Simulation summary

[LDA] Ga3AsSb2 (space group P3m1) (remark: doubtful): average DOS within approximately ±0.2 eV of the Fermi level = 0.035 states/eV per atom
[r²SCAN] Pb3HfTi2O9 (space group Cmmm, no. 65), at 8 gigapascals: a = 5.579 Å, lattice parameter b = 16.73 Å, c-axis lattice parameter = 3.968 Å, volumetric mass density = 9.327 g cm⁻³, avg. NN distance rNN = 2.081 Å, minimum first-shell coordination distance d_min of Ti = 1.900 Å
[GFN1-xTB (tight binding)] Ge3SiC2 (space group P3m1), at 1 GPa: average DOS within approximately ±0.2 eV of the Fermi level = 0.406 states/eV per atom
[PBEsol] Mn2NBr (space group R-3m, no. 166) (remark: not the ground state): magnetic moment = 1.4 μ_B/atom
[PBE] PtCuSn2 (space group Pnnm, no. 58), ε_biax = -1.5% in the (001) plane: longest Pt–neighbour distance in the first coordination sphere = 2.765 Å
[PBE] barium monosilicide (space group Cmcm, no. 63), at 0.5 gigapascals: average DOS within approximately ±0.2 eV of the Fermi level = 0.321 states/eV per atom
[r²SCAN] Re2S3Se, sheet, at the lattice parameters of W2S3Se (remark: doubtful: the cells may differ in a second way, such as a distortion that only some of them made, so their differences needn't come from the stated change): vacuum work function = 4.8 eV
[r²SCAN] Ir2PtNi (space group P3m1, no. 156): average DOS within approximately ±0.2 eV of the Fermi level = 1.362 states/eV per atom, mean carrier speed at the Fermi energy = 3.377 10⁵ m/s
[PBEsol] TlGaSeTe (space group Fmmm, no. 69), uniaxially strained by -1.6% along [100]: computed minimum direct energy gap = 0.158 eV
[PBE] Zn3S4 (space group Fd-3m, no. 227): average DOS within approximately ±0.4 eV of the Fermi level = 0.721 states/eV per atom
[WC] CoAgAl2 (space group P4/mmm), no spin (remark: doubtful: it includes the strain energy of another functional's geometry): relative energy (reference: run with ferromagnetic initial moments) = 23.35 meV per Co atom
[r²SCAN] hexagonal diamond elemental tin: modulus of rigidity (Hill average) = 25.40 GPa, VRH Young's modulus = 63.69 GPa, C11 = 80.22 GPa, C12 = 28.16 GPa, C13 = 19.42 GPa, C33 = 93.91 GPa; vs observed: Sn (I41/amd): shear modulus = 19 GPa (single crystal); Sn (tetragonal (white tin), I41/amd): Young's modulus = 53 GPa
[PBEsol] Rb2PdBr4 (space group P4/mmm): E_form = -1.3 eV per atom
[LDA] cubic hafnium(IV) oxide (space group Fm-3m, no. 225): computed minimum direct energy gap = 3.624 eV; vs observed: HfO2 (phase not stated): smallest direct gap = 5.9 eV
[HSE06@PBE] Li2TaNbS6 (space group R3, no. 146), ε_biax = +1% in the (0001) plane: computed VBM–CBM gap = 1.8 eV
[LAK] AuAg7InSn (space group Pm, no. 6): mean atomic volume = 21 Å3/atom
[LDA (VWN)] Ta3Ti2C5 (space group C2/m, no. 12), uniaxially strained by +1.5% along [010]: average DOS within approximately ±0.2 eV of the Fermi level = 0.310 states/eV per atom
[PBE] ScNbGe2 (space group Pmn21): mean atomic volume = 18 Å3/atom
[PET-MAD-S 1.6 (machine-learned potential)] MgPbSSe (space group R3m, no. 160): mean atomic volume = 23 Å3/atom
[PBE] TiTaNb4N6 (space group P3m1, no. 156), applied [0001]–[1-100] shear of +6.75%: average DOS within approximately ±0.4 eV of the Fermi level = 0.285 states/eV per atom, elastic strain energy = 27.24 meV/atom, shear stress τ = 11.54 GPa
[PBE] NbTiCr2N2 (space group P4mm, no. 99) (remark: doubtful: the average over energy may be far from the value at the Fermi level itself, and can even change the other way): average DOS within approximately ±0.2 eV of the Fermi level = 0.408 states/eV per atom
[SevenNet-0 (machine-learned potential)] PtNi3 (space group Pmmm, no. 47): mean atomic volume = 12 Å3/atom
[LDA] Hf5Al2C3 (space group R-3m, no. 166): average DOS within approximately ±0.2 eV of the Fermi level = 0.270 states/eV per atom
[r²SCAN] BaLaAl2Ge2 (space group Pmm2) (remark: doubtful: it includes the strain energy of another functional's geometry): E_form = -0.6 eV per atom